Simulation summary

| formula | symmetry | system | functional | remark | surface formation energy [J/m²] |
|---|---|---|---|---|---|
| CdBeSe2(110) surface | Pmc21 | film thickness 13.5 Å | r2SCAN-L | doubtful: it includes the strain energy of another functional's geometry | 0.29 |
| Ag2S(001) surface | P212121 | film thickness 7.1 Å | r²SCAN | - | 0.35 |
| Cu2SrSe2(10-11) surface | P-3m1 | film thickness 9.5 Å | GGA-PBEsol | - | 0.25 |
| MnRh2Al3 | P4/mmm | (101) surface, 11.2 Å film | GGA-PBEsol | - | 2.61 |
| K2MgH4 | I4/mmm | (001) surface, 13.4 Å film | BEEF-vdW | - | 0.19 |
| TcUC2(001) surface | Pnma | film thickness 5.5 Å | HSE | doubtful: it includes the strain energy of another functional's geometry | 2.88 |
| PdRbCsSe2(100) surface | Imm2 | film thickness 15.3 Å | PET-OMat-S+D3(BJ) (machine-learned potential) | - | 0.75 |
| HgEu(110) surface | Pm-3m | film thickness 5.4 Å | GGA-PBEsol | - | 0.72 |
| Al5Co2Rh2Ru(010) surface | Cm | film thickness 6.2 Å | HSE | doubtful: it includes the strain energy of another functional's geometry | 2.47 |
| PtMo2Ti3(110) surface | P4/mmm | film thickness 6.7 Å | r2SCAN+SOC | doubtful: it includes the strain energy of another functional's geometry | 2.30 |
| Co2SmSi2(101) surface | I4/mmm | film thickness 3.6 Å | SOGGA | doubtful: it includes the strain energy of another functional's geometry | 2.31 |
| Pb7S5Se2(010) surface | P-1 | film thickness 8.5 Å | HISS | doubtful: it includes the strain energy of another functional's geometry | 0.38 |
| Al4NiPtIr2(110) surface | P4mm | film thickness 8.3 Å | r2SCAN+rVV10 | - | 2.08 |
| AgAuPdLa(11-20) surface | R3m | film thickness 9.2 Å | GGA-PBEsol | - | 1.11 |
| Sr4Te3(10-11) surface | R-3m | film thickness 11.9 Å | DFT-LDA | doubtful: it includes the strain energy of another functional's geometry | 0.77 |
| AlZn2PdY4(10-10) surface | R-3m | film thickness 7.2 Å | PET-OMat-S (machine-learned potential) | - | 1.07 |
| TiV2Ru | F-43m | (110) surface, 10.6 Å film | PET-OMAD-S (machine-learned potential) | - | 2.56 |
| Co2NiGe2(11-20) surface | P-6m2 | film thickness 5.8 Å | GGA-PBEsol | not the ground state | 1.64 |
| AgZn4 | Immm | (001) surface, 20.4 Å film | PET-OMat-S (machine-learned potential) | - | 0.94 |
| HgZnS2 | Pna21 | (100) surface, 10.2 Å film | HSE | - | 0.28 |
| WIr3 | Pm-3m | (111) surface, 8.9 Å film | SOGGA | - | 2.84 |
| Al2Cu4AgNi(11-20) surface | R3m | film thickness 6.2 Å | SevenNet-0 (machine-learned potential) | - | 1.14 |
| Ir3Si2(11-20) surface | P-3m1 | film thickness 7.9 Å | DFT-LDA | doubtful: it includes the strain energy of another functional's geometry | 2.77 |
| InPtRhHf(100) surface | I-4m2 | film thickness 8.4 Å | DFT-LDA | doubtful: it includes the strain energy of another functional's geometry | 2.12 |